Computed values

- a-InGaZnO4 (cooling rate 3 K/ps), In atom (with a share of the trapped electrons; neighbours O at 2.12, 2.23, 2.25 and 2.41 Å; nearest metal Zn at 2.58 Å; 1.67 Å from the defect) at an O vacancy (charge 0; the missing O was bonded to 1 In, 1 Ga and 1 Zn; nearest metals In at 1.7 Å, Zn at 2.0 Å, Ga at 2.1 Å, Zn at 2.8 Å and Ga at 3.1 Å): r²SCAN (remark: a learned potential made the glass; it may ionize in a larger cell) gain of s electrons in the atom's sphere (relative to the same atom without the defect) 0.17